Computed values

Crystal & Space group & Case & Method & Remark & Result \\
\hline
FeSnSe$_{3}$ & I$\bar{4}$m2 & - & r2SCAN+rVV10 & - & largest atomic moment 2.25 μB; magnetisation 0.00 T; size of the spin polarisation at Fermi level 0.00 % \\
BaCO3 & P-62m & (21-31) surface & r²SCAN & perhaps lowered by a distortion & surface energy 0.03 J/m² \\
CaAlO2 & Pc & - & r²SCAN & - & density 3.26 g/cm³; energy above competing phases 68 meV/atom; cohesive energy 5.80 eV/atom; states at Fermi level 0.07 per eV per atom \\
Mg$_{3}$SnO$_{5}$ & Cmcm & - & r²SCAN & - & calculated least direct gap 2.35 eV \\